Computed values

Compound	Space group	Method	4s-projected local density of states at the Fermi level per eV per germanium atom	4p-projected local density of states at the Fermi level per eV per germanium atom	5s-projected local density of states at the Fermi level per eV per tellurium atom	5p-projected local density of states at the Fermi level per eV per tellurium atom
rhombohedral germanium telluride (GeTe)	R-3m	r2SCAN+rVV10	0.011	0.024	0.003	0.025